* monoclinic Rh2SnAs [P21/c, #14]: r2SCAN states at the Fermi level per eV per atom of its element (Rh 4d) 0.20, states at the Fermi level per eV per atom of its element (Sn 5s) 0.023, states at the Fermi level per eV per atom of its element (Sn 5p) 0.097, states at the Fermi level per eV per atom of its element (As 4s) 0.025, states at the Fermi level per eV per atom of its element (As 4p) 0.14
* tetragonal HfZrAuIn [P4mm, #99]: r2SCAN states at the Fermi level per eV per atom of its element (Hf 5d) 1.00, states at the Fermi level per eV per atom of its element (Zr 4d) 1.08, states at the Fermi level per eV per atom of its element (Au 5d) 0.12, states at the Fermi level per eV per atom of its element (In 5s) 0.018, states at the Fermi level per eV per atom of its element (In 5p) 0.17
* rhombohedral BaTi4Se8 [R-3m, #166]: r2SCAN+rVV10 states at the Fermi level per eV per atom of its element (Ba 5d) 0.091, states at the Fermi level per eV per atom of its element (Ti 3d) 1.51, states at the Fermi level per eV per atom of its element (Se 4p) 0.10
* orthorhombic Sc2Mg3Ni2 [Cmmm, #65]: r2SCAN states at the Fermi level per eV per atom of its element (Sc 3d) 0.65, states at the Fermi level per eV per atom of its element (Ni 3d) 0.33